Computed values

hydroxylated α-cristobalite SiO<sub>2</sub>(101) with 4.9 single silanols per nm², reaction O-H* + CoCl2(tmeda) → O-CoCl(tmeda)* + HCl (first ligand exchange; tmeda = tetramethylethylenediamine), slab model with a 1.63 nm² lateral cell / r2SCAN+rVV10 (remark: the saddle may be that of another motion) / H-Cl distance at the transition state (a bond that the reaction forms): 1.43 Å / Co-O distance at the transition state (a bond that the reaction forms): 1.90 Å / O-H distance at the transition state (a bond that the reaction breaks): 1.37 Å / Co-Cl distance at the transition state (a bond that the reaction breaks): 2.50 Å / lower bound on the transition state's imaginary frequency: 98 cm-1